Calculated properties

Task: estimate the vdW-DF2 result for MoNb3Ni3Ru3W2 [P-1] (remark: doubtful: it includes the strain energy of another functional's geometry).
Answer: NbMoRuNi–NbWRuNi mixing energy (Pmmm endmembers as reference) -0.836 meV/atom